First-principles data

| formula | system | method | remark | result |
|---|---|---|---|---|
| low quartz (silicon(IV) oxide) | complex formed by a N-on-O substitution and a Ga-on-Si substitution, charge 0, C1 symmetry | HSE06 at r2SCAN's lattice | - | bond length N-Si (at the defect) 1.774 Å |
| NH2/NH-terminated β-Si3N4(0001) with 6.0 NH2 nm⁻² and 6.0 NH nm⁻² | surface N atom (bonded to 2 Si, and to Hf of the adsorbate; 1.4 Å below the adsorbate-free surface's top heavy atom) beside the adsorbed product of the step Hf-N-H* + SiH2I2 → Hf-N-SiH2I* + HI (earlier: HfCl4 binds at N-H and loses Cl as HCl, then NH3 replaces the grafted group's Cl with NH2, releasing HCl (three times)), coverage 0.67 per nm² | r2SCAN+rVV10 | the product may have lower forms | bond length N-Si 1.69 Å; bond length N-Hf (to the adsorbate) 2.16 Å |